Formula & Space group & Method & Result \\
\hline
LaEu2TaO6 & C2/m & r²SCAN shifted to the HSE06 gap & RI (long-wavelength limit) 2.18; high-frequency relative permittivity 4.76; refractive index at 589 nm 2.46; birefringence in the long-wavelength limit 0.016; optical anisotropy Δn (589 nm) 0.079; photon energy at which the direct absorption coefficient reaches 1 μm⁻¹ 2.07 eV \\
rhombohedral O$_{3}$Pt$_{2}$Rb & R$\bar{3}$m & r²SCAN shifted to the HSE06 gap & RI (long-wavelength limit) 2.27; high-frequency relative permittivity 5.13; refractive index at 589 nm 2.41; birefringence in the long-wavelength limit 0.435; optical anisotropy Δn (589 nm) 0.568; photon energy at which the direct absorption coefficient reaches 1 μm⁻¹ 2.51 eV \\
monoclinic CuNa$_{2}$S$_{3}$Sb & P2$_{1}$/c & r²SCAN shifted to the HSE06 gap & RI (long-wavelength limit) 2.50; high-frequency relative permittivity 6.23; refractive index at 589 nm 3.05; birefringence in the long-wavelength limit 0.347; optical anisotropy Δn (589 nm) 1.227; photon energy at which the direct absorption coefficient reaches 1 μm⁻¹ 2.13 eV \\
triclinic As$_{6}$Ba$_{2}$O$_{11}$ & P$\bar{1}$ & r²SCAN shifted to the HSE06 gap & RI (long-wavelength limit) 1.91; high-frequency relative permittivity 3.65; refractive index at 589 nm 1.96; birefringence in the long-wavelength limit 0.086; optical anisotropy Δn (589 nm) 0.096; ν$_{d}$ 29 \\